| Compound | Space group | Case | Theory | Remark | Result | experiment |
|---|---|---|---|---|---|---|
| tetragonal TaTiRu$_3$Co$_3$ | P4mm | - | optB88-vdW | - | density of states within about 0.4 eV of the Fermi level 1.206 states/eV per atom | - |
| monoclinic ordered Sn$_{0.5}$Ge$_{0.5}$ | P2$_1$/m | - | DFT (PBE) | - | density of states within about 0.4 eV of the Fermi level 0.102 states/eV per atom | - |
| γ-TiAl | P4/mmm | - | DFT (r2SCAN) | - | lattice constant a 2.815 Å; lattice constant c 4.053 Å; density 3.871 g/cm³; mean distance to the nearest neighbour 2.815 Å; shortest distance between two atoms 2.815 Å | TiAl (tetragonal P4/mmm): a = 2.826, c = 4.074 Å (phase in multiphase Dy-doped Ti-Al alloy, XRD Rietveld refinement); TiAl (γ, P4/mmm): density 3.83 g/cm³ |
| GeAsSe | - | neutral selenium monovacancy (V$_\text{Se}$) in a sheet, supercell of 24 atoms | DFT (r2SCAN) | doubtful | ionization potential 5.87 eV | - |
| monoclinic Ti$_3$CN$_2$ | C2/m | (100) surface plane, slab thickness = 13.5 Å | DFT (LDA) | - | work function 3.88 eV | - |
| HgGeSb2 | R3m | - | DFT (PBEsol) | - | density of states within about 0.2 eV of the Fermi level 0.321 states/eV per atom; mean Fermi velocity 4.969 10⁵ m/s | - |
| AgCuBr2 | R3m | (11-20) surface, 8.4 Å film | PET-MAD-S 1.6 (machine-learned potential) | - | surface energy 0.08 J/m2 | - |
| orthorhombic ZrSc$_2$N$_3$ | Immm | - | PET-OMat-S (machine-learned potential) | - | bulk modulus 209 GPa | - |
| α-Ga$_2$O$_3$ | - | (0001) surface plane, slab thickness = 6.7 Å | DFT (PBEsol) | - | calculated band gap 3.11 eV | bulk Ga2O3 (α, corundum, R-3c): band gap 5.1 eV |
| orthorhombic ordered Zr$_{0.25}$Ti$_{0.75}$Si$_2$ | C222 | neutral silicon monovacancy (V$_\text{Si}$) (site 1 of 3), 24-atom simulation cell, with respect to the elemental phases | DFT (LDA) | - | formation energy 2.83 eV | - |
| monoclinic ordered Sc$_{0.6}$In$_{0.4}$N | C2/m | - | DFT (PBEsol) | - | lattice constant a 10.63 Å; lattice constant b 3.216 Å; lattice constant c 7.820 Å; density 6.166 g/cm³; mean distance to the nearest neighbour 2.231 Å; β of the conventional cell 118.9 ° | - |
| orthorhombic Ta$_5$Ge$_3$ | Fmmm | neutral tantalum monovacancy (V$_\text{Ta}$) (4-fold site), supercell of 32 atoms | DFT (r2SCAN) | - | density of states within about 0.4 eV of the Fermi level 0.346 states/eV per atom | - |